First-principles data

Task: estimate the r2SCAN result for PtAuZn4 in C2/m.
Answer: states at the Fermi level per eV per atom of its element (Pt 5d) 0.17, states at the Fermi level per eV per atom of its element (Au 5d) 0.046 and states at the Fermi level per eV per atom of its element (Zn 3d) 0.007

Q: What does r²SCAN+U shifted to the HSE06 gap give for KFe(HPO3)2 in P6_3mc?
A: The refractive index at long wavelengths is 1.68, the electronic permittivity is 2.82, the refractive index at 589 nm is 1.71, the birefringence at long wavelengths is 0.064, the birefringence at 589 nm is 0.075 and the Abbe number is 27.

Task: estimate the r²SCAN+rVV10 result for SbAs in C2/m.
Answer: nearest neighbours (As–As) 2.45 Å and nearest neighbours (Sb–As) 2.69 Å

Q: What does r²SCAN+rVV10 give for Sr4As2O in I4/mmm?
A: The gap slope with pressure is -25.8 meV/GPa, the computed gap slope with log volume is 1.37 eV, the computed least direct gap slope with log volume is 1.38 eV and the hydrostatic bulk modulus is 52.9 GPa.

Task: estimate the r2SCAN result for CsNiNp2S4 in Cmcm.
Answer: formation energy -1.72 eV per atom

Task: estimate the r2SCAN result for CaLa2PdPt2Sn3 in Amm2.
Answer: elastic constant (C11) 142 GPa, elastic constant (C12) 68.4 GPa, elastic constant (C13) 70.3 GPa, elastic constant (C22) 150 GPa, elastic constant (C23) 55.4 GPa and elastic constant (C33) 144 GPa

Q: What does r2SCAN give for TaFeCo in Imma?
A: The wavelength (dip in reflectance) is 400 nm and the reflectance (dip in reflectance) is 53 %.

Q: What does r2SCAN give for Sr3SeO6 in P21/c?
A: The elastic constant (C11) is 184 GPa, the elastic constant (C12) is 114 GPa, the elastic constant (C13) is 71.3 GPa, the elastic constant (C22) is 168 GPa, the elastic constant (C23) is 61.8 GPa and the elastic constant (C33) is 227 GPa.

Task: estimate the r²SCAN+rVV10 result for TlTcHBr6 in P1.
Answer: sizes of spin moments (with spin-orbit coupling, Tc) 2.10 μB

Task: estimate the r²SCAN+SOC result for Ba5Ga6H2 in P-3c1.
Answer: valence spin splitting 0.00 meV, valence spin splitting coefficient α 0.00 eV Å, conduction spin splitting 0.00 meV and conduction spin splitting coefficient α 0.00 eV Å

Q: What does r²SCAN+U+rVV10 give for Cs3LiMn2Br9 in P-3m1?
A: The formation energy is -1.59 eV per atom.

Task: estimate the r²SCAN+rVV10 shifted to the HSE06 gap result for C16H13BrO4 in P-1.
Answer: onset of direct absorption at 1 per μm 4.05 eV, computed onset above band gap 0.55 eV, onset of direct absorption at 10 per μm 4.33 eV, direct absorption at 589 nm 0.00 per μm and efficiency of an ideal solar cell 0.5 μm thick by direct absorption 0.2 %

Task: estimate the r²SCAN+rVV10 result for FrZnBr3 in C2/m.
Answer: electron effective mass 0.34 electron masses

Task: estimate the r2SCAN result for K3Ca2OsO6 in C2/m.
Answer: volume 14.7 Å³ per atom

Task: estimate the r2SCAN result for La2Ir4CuP3 in P-4m2.
Answer: bulk modulus 187 GPa

Q: What does r²SCAN+rVV10 give for La6CoBr10 in P-1?
A: The electron mass (at 21° from a) is 8.2 m_e, the electron mass (at 12° from the normal to the ab plane) is 13 m_e and the electron mass (at 19° from [110]) is 16 m_e.